DFT-r2SCAN predicts that the (110) face of cubic zirconium orthosilicate (ZrSiO4) (#216) (11.7 Å film) has an electron affinity χ of 4.1 eV. DFT-PBEsol gives monoclinic AlGaLi2O4 (#12) an electron effective mass m* of 0.47 m0. DFT-PBEsol predicts that a neutral vanadium monovacancy in hexagonal VHfN2 (#187) (32-atom cell) has a near-Fermi-level density of states (DOS, window half-width ≈ 0.4 eV) of 0.564 states/eV per atom, a spin polarization P close to the Fermi level of 4.55 %, a net spin magnetization integrated over the cell of 1.435 μB and a largest single-site spin moment (m_max) of 0.380 μB. MACE-MPA-0 (machine-learned potential) gives Sr3TaNb2O9 (P-3m1) a V/N of 14 Å3/atom. Experimentally, undoped In2O3 (corundum type, R-3c) has a band gap of 3.0 eV (approximate). DFT-PBE predicts that Pb substituting for In in corundum-type In2O3 (R-3c) (1 in 12) has a theoretical maximum gap around the Fermi energy of 0.332 eV and a theoretical ε(lowest unoccupied) − ε(highest occupied) of 0.000 eV. DFT-r2SCAN gives the (100) face of tetragonal NbTiO4 (#119) (7.9 Å film) an electron work function of 3.8 eV. DFT-PBEsol predicts that the (010) face of monoclinic Ga3InAl2Sb6 (#8) (6.6 Å film) has a γ_surf of 0.6 J/m2. DFT (LDA) predicts that a Zn dopant on an Al site in α-rubidium tetrafluoroaluminate (#127) (1 in 4) has a net spin magnetization integrated over the cell of 1 μB and a largest single-site spin moment (m_max) of 0.223 μB. MACE-MPA-0 (machine-learned potential) gives a neutral In vacancy in InAl4N5 (R3m) (40-atom cell, from the pure elements) a defect formation enthalpy ΔHf of 4.7 eV. DFT-PBEsol predicts that a neutral Si monovacancy (site 2 of 3) in rhombohedral ordered Ge0.625Si0.375 (#160) (32-atom cell) has a mean outward relaxation of the nearest neighbours around the defect of -0.166 Å and a largest atomic shift in the host crystal of 0.388 Å. DFT-r2SCAN gives a Ni dopant on a Si site (next to 2 Mo, 5 Si and 3 W) in monoclinic MoW2Si6 (#12) (1 in 30) a substitution energy E_sub of 1.6 eV. DFT-PBEsol predicts that the (010) face of monoclinic Al2ScInO6 (#14) (5.1 Å film) has a γ_surf of 1.2 J/m2.